crystal	symmetry	case	functional	work function [eV]
AlBa2Sb(010)	Amm2	7.9 Å thick	PBE	3.0